Computed values

lithium barium ruthenium oxide LiBa4Ru3O12 [Im-3m, no. 229] by HSEsol (remark: not the ground state; doubtful: a missing or small moment may come from starting with too little spin, or none) -> highest spin moment of any atom 0.445 Bohr magnetons
zirconium cobalt sulfide Zr2CoS4 [Cm, no. 8], (010) surface plane, 7.2 Å slab by HSE06 -> highest spin moment of any atom 1.872 Bohr magnetons
potassium chromium sulfide KCrS2 [P-3m1, no. 164], (11-20) surface plane, 5.4 Å slab by HSEsol -> highest spin moment of any atom 3.184 Bohr magnetons
sodium chromium selenide NaCr5Se8 [C2/m, no. 12] by PBEsol (remark: doubtful: it relaxed to a cell whose proportions differ from the given one's by over 8%) -> highest spin moment of any atom 2.934 Bohr magnetons
potassium nickel oxide K3NiO2 [P4_12_12, no. 92] by r2SCAN+rVV10 -> highest spin moment of any atom 0.841 Bohr magnetons
CoOsF6 [R-3], (11-20) surface, 5.2 Å film by r2SCAN -> highest spin moment of any atom 2.609 Bohr magnetons
BaAlSiF [P4/nmm, no. 129], neutral silicon-site vacancy (V_Si), 32-atom simulation cell by vdW-DF2 -> highest spin moment of any atom 0.000 Bohr magnetons
nickel gallium aluminum oxide NiGaAlO4 [Imma, no. 74] by r2SCAN (remark: not the ground state) -> highest spin moment of any atom 1.659 Bohr magnetons
plutonium chloride PuCl3 [P6_3/m, no. 176], (0001) surface plane, 4.2 Å slab by r2SCAN -> highest spin moment of any atom 5.004 Bohr magnetons
MnAlGe [Pnma], (100) surface, 9.3 Å film by vdW-DF-C09 -> highest spin moment of any atom 3.521 Bohr magnetons
mercury manganese fluoride HgMnF6 [C2/m, no. 12] by r2SCAN+D3(BJ) -> highest spin moment of any atom 2.787 Bohr magnetons
GeS2 [P4_2/nmc, no. 137], indium substituting for germanium (In_Ge), sublattice concentration 1/18 by HSE06+D3(BJ) -> highest spin moment of any atom 0.068 Bohr magnetons